Computed values

* BaO5SnSr2 [No. 71]: HSE06 computed minimum direct energy gap 4.40 eV, computed E_gap with SO coupling 4.32 eV, computed smallest direct gap including spin–orbit coupling (SOC) 4.41 eV